DFT results

AMSET without the carriers' screening of phonons (r2SCAN's bands fitted to HSE06's, with spin-orbit coupling) run on sulvanite-type copper tantalum telluride, temperature: 600, bands: hse06, carriers: holes, doping: 19 finished: mobility of holes at 600 K by AMSET = 195 cm²/(V s), mobility of holes at 600 K by AMSET along the second-best axis = 195 cm²/(V s), share of polar phonons in the pure crystal's scattering of holes at 600 K = 87 %, rate at which polar phonons scatter holes in the pure crystal at 600 K = 14.6 per ps, mobility with 10¹⁹ holes per cm³ at 600 K by AMSET = 98 cm²/(V s), conductivity with 10¹⁹ holes per cm³ at 600 K by AMSET = 157 S/cm